Computed values

Calculations on ordered In0.5Ga0.5N [Cm] with DFT-r2SCAN yield an average distance from In to its 4 nearest neighbors of 2.138 Å and an average distance from Ga to its 4 nearest neighbors of 1.986 Å.

With DFT-r2SCAN, we obtain for GaIn4As5 [Cm] an average distance from In to its 4 nearest neighbors of 2.638 Å.

Calculations on In2Al4N5As [Cm] with DFT-r2SCAN yield an average distance from In to its 4 nearest neighbors of 2.209 Å.

Calculations on AlIn2GaTe2SeS [Cm] with r2SCAN+D3(BJ) yield an average distance from In to its 4 nearest neighbors of 2.725 Å and an average distance from Al to its 4 nearest neighbors of 2.488 Å.

With DFT-r2SCAN, we obtain for BaSrInGaAl2 [Imm2] an average distance from In to its 4 nearest neighbors of 2.900 Å.

Calculations on In2B2As3Sb [Cm] with DFT-r2SCAN yield an average distance from In to its 4 nearest neighbors of 2.653 Å.

With DFT-HSE06, we obtain for GaIn2BP4 [Pm] an average distance from In to its 4 nearest neighbors of 2.522 Å.

With DFT-r2SCAN, we obtain for Ti3Ni3InGa2 [Amm2] an average distance from In to its 4 nearest neighbors of 2.579 Å.

With DFT-r2SCAN, we obtain for Ga3In2Bi3Sb2 [C2] an average distance from In to its 4 nearest neighbors of 2.889 Å.

With DFT-HSE06, we obtain for CdZnAl2In2O8 [Cm] an average distance from In to its 4 nearest neighbors of 2.132 Å and an average distance from Al to its 4 nearest neighbors of 1.895 Å.